crystal, symmetry, theory, phonon-limited resistivity at 300 K [μΩ cm]
Y₃GaN, Pm3̄m, DFT-r2SCAN, 27.1